Within AK13, CdHgZn$_6$S$_8$ (P3m1) is found to have a hole conductivity effective mass (directional harmonic mean) of 0.852 m_0.
Within r²SCAN+D4, MgZn$_3$S$_3$Te (Pmn2$_1$) is found to have a hole conductivity effective mass (directional harmonic mean) of 0.513 m_0.
In$_2$Al$_3$P$_2$As$_3$ (R3m) was studied in PBEsol, where its hole conductivity effective mass (directional harmonic mean) equals 0.210 m_0, its G$_H$ equals 35.66 GPa, its modulus of elasticity (Hill average) equals 91.39 GPa, its c$_{11}$ equals 123.7 GPa and its c$_{12}$ equals 45.55 GPa.
Within r²SCAN+rVV10, Cs$_2$TaSBr$_5$ (I4mm) (remark: doubtful) is found to have a hole conductivity effective mass (directional harmonic mean) of 1.362 m_0.